r2SCAN run on Ti2Si3C3Sn2 (R3m) finished: computed Eg = 0.00 eV
LDA run on 2H-SnS2 finished: computed Eg = 1.05 eV; vs measured: band gap 2.2 eV (298 K, direct)